Simulation summary

trigonal GaAlNP (P3m1), neutral point defect V<sub>P</sub> (next to 1 Al and 3 Ga), biaxially strained by -1% in the (0001) plane (ordered-cell indices), supercell of 32 atoms, chemical potentials of the pure elements / GGA-PBE (remark: doubtful: it includes the strain energy of another functional's geometry) / ΔE<sub>f</sub> 0.44 eV
orthorhombic MgSiP<sub>2</sub>O<sub>8</sub> (Amm2), neutral point defect O<sub>i</sub>, 24-atom supercell, referenced to the pure elements / GGA-PBEsol / ΔE<sub>f</sub> 2.67 eV
beta-ZrSi (Cmcm), neutral point defect O<sub>i</sub>, zirconium-rich, 24 atoms/cell / LDA (remark: doubtful: it includes the strain energy of another functional's geometry) / ΔE<sub>f</sub> -3.14 eV
TiSn2Se6 (P-3m1), neutral Se vacancy (site 1 of 3), 36-atom cell, from the pure elements / LDA (remark: doubtful: the cells may differ in a second way, such as a distortion that only some of them made, so their differences needn't come from the stated change) / ΔE<sub>f</sub> 1.28 eV
Nb<sub>2</sub>CSn MAX phase (P6<sub>3</sub>/mmc), neutral point defect V<sub>Nb</sub>, 32-atom supercell, referenced to the pure elements / PET-OMat-S (machine-learned potential) / ΔE<sub>f</sub> 2.67 eV
tetragonal RuCo<sub>5</sub>Al<sub>6</sub> (P4/mmm), neutral point defect Al<sub>Co</sub> (site 2 of 3), 24-atom supercell, referenced to the pure elements / GGA-PBE / ΔE<sub>f</sub> 1.44 eV
orthorhombic CaPbTi<sub>2</sub>O<sub>6</sub> (Pmm2), neutral point defect V<sub>O</sub> (site 1 of 4), 30-atom supercell, referenced to the pure elements / MACE-MPA-0 (machine-learned potential) (remark: doubtful: it relaxed to a cell whose proportions differ from the given one's by over 8%) / ΔE<sub>f</sub> 4.99 eV
trigonal GeBi<sub>3</sub>SbTe<sub>7</sub> (P3m1), neutral point defect O<sub>i</sub>, 36-atom supercell, referenced to the pure elements / SevenNet-l3i5 (machine-learned potential) (remark: doubtful: it includes the strain energy of another functional's geometry) / ΔE<sub>f</sub> -0.64 eV
orthorhombic CrO<sub>3</sub> (Ama2), neutral point defect V<sub>O</sub> (site 1 of 3), oxygen-rich, 32 atoms/cell / rVV10 / ΔE<sub>f</sub> 1.62 eV
trigonal NbW<sub>2</sub>MoS<sub>8</sub> (P3m1), neutral point defect Mo<sub>W</sub> (site 1 of 2), 36-atom supercell, referenced to the pure elements / TPSS (remark: doubtful: it includes the strain energy of another functional's geometry) / ΔE<sub>f</sub> -0.25 eV
trigonal ZrSnS<sub>4</sub> (P-3m1), neutral point defect Zr<sub>i</sub>, 24-atom supercell, referenced to the pure elements / LDA / ΔE<sub>f</sub> -2.66 eV
trigonal TiHfNbC<sub>3</sub> (P3m1), neutral point defect C<sub>i</sub>, 24-atom supercell, referenced to the pure elements / GGA-PBE (remark: doubtful: it includes the strain energy of another functional's geometry) / ΔE<sub>f</sub> 4.78 eV
TiWMoC2 (R3m), neutral H interstitial, 35-atom cell, from the pure elements / SCAN (remark: doubtful: it includes the strain energy of another functional's geometry) / ΔE<sub>f</sub> -0.42 eV
Ge3C (P-6m2), neutral C vacancy, 32-atom cell, Ge-rich / GGA-PBEsol / ΔE<sub>f</sub> 2.13 eV
Al2AsSb (P3m1), neutral As vacancy, 36-atom cell, from the pure elements / MACE-MPA-0 (machine-learned potential) / ΔE<sub>f</sub> 3.15 eV
Pb2SeTe (R-3m), neutral Se vacancy, 28-atom cell, from the pure elements / LDA (remark: doubtful) / ΔE<sub>f</sub> 2.02 eV